Computed values

Cr<sub>2</sub>WSe<sub>5</sub> (No. 12) | r²SCAN+rVV10 | ρ<sub>calc</sub> 7.02 g/cm³ | energy above the lowest-energy combination of other phases 96 meV/atom | cohesive energy per atom 4.33 eV per atom | electronic density of states at the Fermi level N(E<sub>F</sub>) 0.25 per eV per atom
Fe<sub>6</sub>ZnAlC<sub>2</sub> (No. 166) | DFT-r2SCAN | ρ<sub>calc</sub> 6.67 g/cm³ | energy above the lowest-energy combination of other phases 116 meV/atom | cohesive energy per atom 4.80 eV per atom | electronic density of states at the Fermi level N(E<sub>F</sub>) 0.56 per eV per atom
Ag3RhHfO5 (P-1, No. 2) | r²SCAN+rVV10 | ρ<sub>calc</sub> 8.78 g/cm³ | energy above the lowest-energy combination of other phases 60 meV/atom | cohesive energy per atom 5.08 eV per atom | electronic density of states at the Fermi level N(E<sub>F</sub>) 0.27 per eV per atom
CeScCdH<sub>7</sub> (No. 129) | r²SCAN+rVV10 | ρ<sub>calc</sub> 5.44 g/cm³ | energy above the lowest-energy combination of other phases 117 meV/atom | cohesive energy per atom 3.02 eV per atom | electronic density of states at the Fermi level N(E<sub>F</sub>) 0.27 per eV per atom
AlVO<sub>3</sub> (No. 161) | r²SCAN+U | ρ<sub>calc</sub> 4.48 g/cm³
Zn<sub>4</sub>CoMnGe<sub>3</sub>Te<sub>9</sub> (No. 8) | DFT-HSE06 | ρ<sub>calc</sub> 5.55 g/cm³ | energy above the lowest-energy combination of other phases 38 meV/atom
W<sub>3</sub>Pb (No. 223) | DFT-r2SCAN | ρ<sub>calc</sub> 18.25 g/cm³ | energy above the lowest-energy combination of other phases 826 meV/atom | cohesive energy per atom 5.85 eV per atom | electronic density of states at the Fermi level N(E<sub>F</sub>) 0.55 per eV per atom
BaMnTaN<sub>3</sub> (No. 33) | DFT-r2SCAN | ρ<sub>calc</sub> 7.11 g/cm³ | energy above the lowest-energy combination of other phases -6 meV/atom | cohesive energy per atom 5.72 eV per atom